{"compound": "Ga2Co4FeMn", "space_group": "#123", "method": "LDA", "remark": "without LO-TO splitting", "highest zone-center phonon [cm-1]": 313}
{"compound": "CO2", "space_group": "P42/mnm", "method": "HSE06+D3", "bulk modulus [GPa]": 6, "lab value": "CO2 (I, Pa-3): bulk modulus = 6 GPa (high-pressure phase, zero-pressure value)"}
{"compound": "PdRb2S2", "space_group": "#36", "method": "r2SCAN", "electron effective mass [m_e]": 0.82}
{"compound": "NbHf2Se2Te4", "space_group": "#156", "system": "(0001)-plane biaxial strain: +1.5%", "method": "r2SCAN+D3(BJ)", "volume [Å³/atom]": 28.0}
{"compound": "HfZrO4", "space_group": "Pm", "method": "WC", "bulk modulus [GPa]": 241}
{"compound": "GaV4Ge", "space_group": "#123", "method": "PET-MAD-S 1.6 (machine-learned potential)", "elastic constant C44 [GPa]": 83.25, "Poisson's ratio (Hill average)": 0.313, "longitudinal speed of sound in a polycrystal [km/s]": 6.050, "transverse speed of sound in a polycrystal [km/s]": 3.154, "elastic Debye temperature [K]": 439.6}
{"compound": "ZnCd3S3Se", "space_group": "#123", "method": "PET-MAD-S 1.6 (machine-learned potential)", "remark": "without LO-TO splitting", "highest zone-center phonon [cm-1]": 275}
{"compound": "Fe2CsP2", "space_group": "#139", "method": "optB88-vdW", "density of states within about 0.2 eV of the Fermi level [states/eV per atom]": 0.756}
{"compound": "PbCoGdSi2", "space_group": "#39", "system": "pressurized to 2.5 GPa", "method": "HSE06", "theoretical band gap [eV]": 0.00}
{"compound": "Mg2GeTe4", "space_group": "I-42m", "method": "revTPSS", "electron effective mass [m_e]": 0.56}
{"compound": "BiNbO4", "space_group": "C2/c", "method": "PBEsol", "formation energy [eV/atom]": -2.23}
{"compound": "Ru2Zr2La", "space_group": "#139", "method": "r2SCAN", "formation energy [eV/atom]": -0.37}
{"compound": "PdCr2B2", "space_group": "#71", "method": "PBEsol", "remark": "not the ground state; doubtful", "formation energy [eV/atom]": -0.18}
{"compound": "Ni3Co5Ir2", "space_group": "#156", "method": "BEEF-vdW", "theoretical band gap [eV]": 0.00}
{"compound": "Zn2TiO4", "space_group": "P4122", "method": "N12", "remark": "doubtful: it includes the strain energy of another functional's geometry", "formation energy [eV/atom]": -2.11, "lab value": "formation enthalpy = -1649.8 kJ/mol, or -2.4427 eV/atom (tetragonal, 298 K)"}
{"compound": "Cs2K2HfSe4", "space_group": "C222", "method": "PBEsol", "remark": "doubtful", "hole mass (harmonic mean over directions) [m_e]": 4.903}
{"compound": "WV2HfO10", "space_group": "#75", "method": "HSE06", "theoretical band gap [eV]": 2.45}
{"compound": "CaB2O3F2", "space_group": "#157", "method": "HSE06+BSE", "binding energy of the lowest direct exciton [eV]": 1.235, "energy of the lowest bright exciton [eV]": 7.783, "refractive index at 589 nm with excitons": 1.659}
{"compound": "ZnLiNaS2", "space_group": "#156", "system": "(0001)-plane biaxial strain: +1.5%", "method": "PET-OMat-S (machine-learned potential)", "energy relative to the unstrained cell [meV/atom]": 2.681, "mean in-plane stress, positive in tension [GPa]": 1.449}
{"compound": "PdFeCo2", "space_group": "#129", "method": "PBEsol", "formation energy [eV/atom]": 0.02}
{"compound": "Pd4Zr3Sb4", "space_group": "#121", "method": "PBEsol", "theoretical band gap [eV]": 0.69}
{"compound": "LiYBr4", "space_group": "P2/m", "system": "-1% uniaxial strain along [010]", "method": "rev-vdW-DF2", "energy relative to the unstrained cell [meV/atom]": 0.381, "uniaxial stress, positive in tension [GPa]": -0.399}
{"compound": "Co7Ni3", "space_group": "C2/m", "method": "N12", "density of states within about 0.2 eV of the Fermi level [states/eV per atom]": 1.070, "spin polarisation near the Fermi level [%]": -71.90, "largest spin moment on one atom [μB]": 1.582}
{"compound": "TaNTe", "space_group": "P4/nmm", "system": "on the lattice of UNTe", "method": "HSE06+D3(BJ)", "density of states within about 0.2 eV of the Fermi level [states/eV per atom]": 0.293}